Computed values

Compound; Symmetry; Functional; Calculated smallest direct gap [eV]
Rb₂GeBr₂F₄; I4/mmm, no. 139; r2SCAN+rVV10; 4.54